HfNbO4 (I-4m2) (at 16 GPa) was studied in HSE03, where its DOS within ~0.2 eV of E_F equals 0.496 states/eV per atom. Within DFT (LDA), the Ru-Pt compound RuPt₃ (I4/mmm, tetragonal) is found to have a DOS within ~0.2 eV of E_F of 1.290 states/eV per atom and an average band velocity magnitude at E_F of 3.749 10⁵ m/s. the Zr-Au-Zn-Sn compound ZrAuZnSn (Pmmm, orthorhombic) was studied in DFT-r2SCAN, where its DOS within ~0.2 eV of E_F equals 0.334 states/eV per atom, its average band velocity magnitude at E_F equals 6.591 10⁵ m/s, its orientationally averaged unscreened plasma frequency equals 4.777 eV and its direction-averaged ρλ equals 16.56 10⁻¹⁶ Ω m². Within DFT-PBEsol, Zn2Sb (P63/mmc) is found to have a DOS within ~0.2 eV of E_F of 0.348 states/eV per atom, an orientationally averaged unscreened plasma frequency of 7.968 eV, an in-plane Drude plasma frequency of 7.117 eV, a c-axis unscreened plasma energy of 9.442 eV, a direction-averaged ρλ of 9.301 10⁻¹⁶ Ω m² and an in-plane ρλ product of 11.57 10⁻¹⁶ Ω m². Within DFT (LDA), zinc iron selenide (ZnFeSe₂) (P-4m2, tetragonal) (remark: not the ground state) is found to have a DOS within ~0.2 eV of E_F of 0.973 states/eV per atom, an average band velocity magnitude at E_F of 1.166 10⁵ m/s, a spin polarization P close to the Fermi level of -86.70 % and a highest spin moment of any atom of 3.185 μB. Zr2SSeTe2 (P3m1) was studied in r2SCAN+rVV10, where its DOS within ~0.2 eV of E_F equals 0.117 states/eV per atom, its G_H equals 20.27 GPa, its Hill-averaged Young's modulus equals 49.78 GPa, its elastic stiffness constant C11 equals 96.76 GPa, its elastic stiffness constant C12 equals 22.41 GPa and its elastic stiffness constant C13 equals 10.30 GPa. Within r2SCAN+SOC, In₂Ga₃P₃Bi₂ (R3m, rhombohedral) (at the lattice parameters of In₂Ga₃As₃Bi₂) is found to have a DOS within ~0.2 eV of E_F of 0.124 states/eV per atom. Within DFT-r2SCAN, YZrPt4Al2 (P-6m2) is found to have a DOS within ~0.2 eV of E_F of 0.539 states/eV per atom. Within DFT-PBEsol, the V-Nb compound VNb₄ (R-3m, rhombohedral) (at the lattice parameters of VMo₄) is found to have a DOS within ~0.2 eV of E_F of 1.434 states/eV per atom, an orientationally averaged unscreened plasma frequency of 8.077 eV, an in-plane Drude plasma frequency of 7.995 eV, a c-axis unscreened plasma energy of 8.239 eV, a direction-averaged ρλ of 4.273 10⁻¹⁶ Ω m² and an in-plane ρλ product of 4.327 10⁻¹⁶ Ω m². Within SCAN+rVV10, Si₂CGe (Fmm2, orthorhombic) (uniaxial [001] strain of -2.4%) is found to have a DOS within ~0.2 eV of E_F of 0.030 states/eV per atom, an E_strained − E_unstrained of 5.269 meV atom⁻¹ and an axial stress under uniaxial loading (tensile positive) of -4.228 GPa. Gd₂Co₂Si₅Ge (Amm2, orthorhombic) was studied in PBEsol+SOC, where its DOS within ~0.2 eV of E_F equals 0.333 states/eV per atom, its highest spin moment of any atom equals 6.696 μB and its max. abs. orbital moment on a single atom equals 0.073 μB. La3AlC (Pm-3m) was studied in DFT-HSE06, where its DOS within ~0.2 eV of E_F equals 0.451 states/eV per atom. ordered CdS₀.₅Se₀.₅ (I4₁/amd, tetragonal) (-0.75% (001) biaxial strain) was studied in DFT-PBEsol, where its DOS within ~0.2 eV of E_F equals 0.231 states/eV per atom, its E_strained − E_unstrained equals 1.066 meV atom⁻¹ and its direction-averaged in-plane stress σ_ip (positive for tension) equals -1.124 GPa. hafnium vanadium silicide (HfV₂Si₆) (C222, orthorhombic) was studied in DFT-HSE06, where its DOS within ~0.2 eV of E_F equals 0.218 states/eV per atom. Within DFT-r2SCAN, IrPdCuGa (F-43m) (+2% biaxial strain in the (001) plane, other dimensions held) is found to have a DOS within ~0.2 eV of E_F of 0.350 states/eV per atom, an average band velocity magnitude at E_F of 5.753 10⁵ m/s, an E_strained − E_unstrained of 14.30 meV atom⁻¹ and a direction-averaged in-plane stress σ_ip (positive for tension) of 8.113 GPa. Within DFT-r2SCAN, CaPtPb2O6 (Cmmm) (remark: doubtful: the average over energy may be far from the value at the Fermi level itself, and can even change the other way) is found to have a DOS within ~0.2 eV of E_F of 0.207 states/eV per atom.